Formula	Space group	Method	Reaction energy for replacement of a hole by a proton [eV]
rutile hafnium oxide	P42/mnm	derived from the study of a defect (r2SCAN, against HSE06's band edges), and from the study of self-trapping (r2SCAN, with the carrier's self-interaction removed)	-1.54